| formula | symmetry | case | functional | remark | result |
|---|---|---|---|---|---|
| MgSc14Hf | P4/mmm | neutral Sc vacancy (site 3 of 5), 32-atom cell | HSEsol | - | near-Fermi-level density of states (DOS, window half-width ≈ 0.4 eV) 1.212 states/eV per atom |
| tetraberyllium boride (Be₄B) | #129 | (100) slab, d_slab = 8.3 Å | HISS | - | calculated band-gap energy 0.0 eV |
| ZrTiSSe₃ | #1 | - | HSE06+D3(BJ) | doubtful | calculated band-gap energy 0.2 eV |
| TiClI₂ | #40 | - | HSE06+D3(BJ) | - | near-Fermi-level density of states (DOS, window half-width ≈ 0.4 eV) 0.030 states/eV per atom; near-E_F spin polarization 98.68 %; maximum spin magnetic moment on a single atom 0.896 Bohr magnetons |
| Sc₁₀Sb₃As₅Se₂ | #6 | - | r2SCAN+SOC | - | near-Fermi-level density of states (DOS, window half-width ≈ 0.4 eV) 0.284 states/eV per atom |
| VCr | Imma | (110) surface, 4.7 Å film | DFT-r2SCAN | - | work function 4.0 eV |
| IrCo2Al | - | (110) film, about 7 Å thick, with Ag for the outermost Al | DFT-PBEsol | - | avg. NN distance r_NN 2.490 Å; vertical distance between the top and bottom atoms 6.135 Å; distance from a substituted site to the nearest host atom in the film 2.627 Å |
| BaIn₄Bi₂ intermetallic | #136 | (001) slab, d_slab = 8.0 Å | v2-sregTM | - | work function 3.5 eV |